DFT results

Task: estimate the SevenNet-0 (machine-learned potential) result for PtCu3 in Pm-3m (ε_biax = -1.2% in the (001) plane).
Answer: mean atomic volume 12.7 A^3/atom

Q: What does DFT-PBEsol give for Cu2GaBS4 in I-4?
A: The calculated Eg^dir is 1.794 eV.

Q: What does hybrid DFT (HSE06) give for LaFeF6 in Fm-3m ((110) in-plane biaxial strain of +1.6%, no out-of-plane cell relaxation)?
A: The wavenumber of the lowest-lying optical phonon at the Brillouin zone centre (negative if imaginary) is 56.21 cm-1.

Task: estimate the hybrid DFT (HSE06) result for BaPd3Au2 in P6/mmm.
Answer: DOS near EF (about ±0.2 eV) 0.310 states/eV per atom

Task: estimate the DFT (LDA) result for TaTiW8 in P-1 (remark: doubtful: it includes the strain energy of another functional's geometry).
Answer: E_f -0.07 eV atom⁻¹

Task: estimate the DFT-PBEsol result for Ca4AsSbO in I4mm (ε_biax = -0.8% in the (100) plane).
Answer: mean atomic volume 23.5 A^3/atom

Task: estimate the DFT-PBEsol result for ordered RbAgSe0.5Te0.5 in P-6m2.
Answer: wavenumber of the lowest-lying optical phonon at the Brillouin zone centre (negative if imaginary) 38.04 cm-1

Task: estimate the r2SCAN+D3(BJ) result for SiP in C2/m (+3% uniaxial strain along [010]).
Answer: strain energy per atom 8.696 meV/atom and σ (uniaxial, tension positive) 4.458 GPa